Computed values

## hydroxylated α-Al2O3(0001) slab bearing 15.3 bridging OH per square nanometer of surface, loss peak (mostly the O-H stretch of OH bonded to two Al; the lower in wavenumber of 2 such) in the infrared difference spectrum (after less before, reacting groups only, field normal to the surface, 20 cm-1 line width) of the step O-H* + HfI4 → O-HfI3* + HI, in-plane cell area of 1.4 nm²
r2SCAN+rVV10 results
remark: not checked against measurements; the product may have lower forms
lost infrared intensity, normalised to one cell and quoted for a single line of matching height: 18 km/mol

## H-covered Si(001)-2×1, loss peak (mostly the Ge-H stretch of GeH2 bonded to two Si; the lower in wavenumber of 2 such) in the infrared difference spectrum (after less before, reacting groups only, field normal to the surface, 20 cm-1 line width) of the step H* + H* → H2(g) (with one atom from each of two neighbouring top atoms that aren't dimerised (SiH-H and GeH-H); each site atom also has an outer H), 2.4 nm² cell
r2SCAN+rVV10 results
remark: not checked against measurements; this method's intensities are noisy on Si and Ge, and weak ones by twofold or more; the product may have lower forms
lost infrared intensity, normalised to one cell and quoted for a single line of matching height: 4.0 km/mol

## (0001) surface of β-Si3N4 bearing 6.0 NH2 and 6.0 NH per square nanometer, loss peak (mostly the bend of NH bonded to two Si) in the infrared difference spectrum (after less before, reacting groups only, field normal to the surface, 20 cm-1 line width) of the step N-H* + SiMe3Cl → N-SiMe2Cl* + CH4, in-plane cell area of 1.5 nm²
r2SCAN+rVV10 results
remark: not checked against measurements; the product may have lower forms
lost infrared intensity, normalised to one cell and quoted for a single line of matching height: 8.9 km/mol

## α-cristobalite SiO2(101) with 4.9 single silanols per nm², loss peak (mostly the O-H stretch of weakly hydrogen-bonded OH bonded to Si) in the infrared difference spectrum (after less before, reacting groups only, field normal to the surface, 20 cm-1 line width) of the step O-H* + Si(nPr)(OMe)3 → O-Si(nPr)(OMe)2* + MeOH, 1.6 nm² cell
r2SCAN+rVV10 results
remark: not checked against measurements; the product may have lower forms
lost infrared intensity, normalised to one cell and quoted for a single line of matching height: 53 km/mol

## H-terminated Ge(100)-(2×1) (one H per dimer atom), loss peak (mostly the Ge-H stretch of GeH bonded to three Ge) in the infrared difference spectrum (after less before, reacting groups only, field normal to the surface, 20 cm-1 line width) of the step Ge-H* + MoO2Cl2 → Ge-MoO2Cl* + HCl, in-plane cell area of 1.3 nm²
r2SCAN+rVV10 results
remark: not checked against measurements; this method's intensities are noisy on Si and Ge, and weak ones by twofold or more; the product may have lower forms
lost infrared intensity, normalised to one cell and quoted for a single line of matching height: 85 km/mol